First-principles data

In$_3$Fe$_2$Ce (space group P6/mmm); PET-OMat-S (machine-learned potential); single-crystal elastic constant C44 44.39 GPa; maximum zone-centre phonon frequency ω$_{max}$ of the modelled cell 262.7 cm-1; Poisson's ratio (Hill) 0.281; aggregate compressional wave velocity V$_P$ 3.942 km/s; isotropic aggregate V$_S$ 2.176 km/s; θ$_D$ from the mean sound velocity 260.2 K
SnMnScN (space group P-6m2); r2SCAN; DOS within ~0.2 eV of E$_F$ 0.285 states/eV per atom; spin polarisation in the vicinity of the Fermi level -24.00 %; highest spin magnetic moment among all atomic sites 3.997 μ_B
SrIn (space group R-3m), started as R-3m; HSE12s; single-crystal elastic constant C13 15.26 GPa; single-crystal elastic constant C33 20.45 GPa; single-crystal elastic constant C44 25.12 GPa; Poisson's ratio (Hill) 0.219; aggregate compressional wave velocity V$_P$ 3.029 km/s; isotropic aggregate V$_S$ 1.817 km/s
Ni$_2$Pt$_3$Fe (space group P-1), chemically ordered, P-1; EAM (force field); G$_H$ 49.43 GPa; modulus of elasticity (Hill average) 137.3 GPa; maximum zone-centre phonon frequency ω$_{max}$ of the modelled cell 253.0 cm-1; configurational energy (C2/m ordering taken as zero) -2.551 meV/atom; Poisson's ratio (Hill) 0.390; aggregate compressional wave velocity V$_P$ 4.060 km/s
C$_9$H$_{11}$NO$_3$ (space group P1), at 1 GPa; rVV10; maximum first-shell bond length around nitrogen 1.030 Å; change in cell volume -5.581 %
TaSn$_2$VTe$_7$Se (space group Pm); r2SCAN+rVV10; mean atomic volume 29.3 Å³ per atom
PtPd$_4$Se (space group C2/m); vdW-DF-cx; DOS within ~0.2 eV of E$_F$ 0.770 states/eV per atom
Mn8Ge (space group I4/mmm), +1.6% biaxial strain in the (001) plane; LDA; DOS within ~0.2 eV of E$_F$ 1.235 states/eV per atom
Fe$_3$LiC (space group Pm-3m); SevenNet-l3i5 (machine-learned potential); formation energy per atom 0.07 eV per atom
PbBeN$_2$ (space group I-42d), constrained to the BeGeN$_2$ lattice; MACE-MPA-0 (machine-learned potential); G$_H$ 64.49 GPa; modulus of elasticity (Hill average) 182.4 GPa; single-crystal elastic constant C11 451.3 GPa; single-crystal elastic constant C12 338.1 GPa; single-crystal elastic constant C13 335.9 GPa; single-crystal elastic constant C33 343.1 GPa
Sb$_2$Se$_5$ (space group C2/m); r2SCAN+D3(BJ) (remark: doubtful: it includes the strain energy of another functional's geometry); formation energy per atom -0.09 eV per atom
CoMg$_5$S$_6$ (space group C2/m); PBEsol; magnetic moment 0.24 μ_B/atom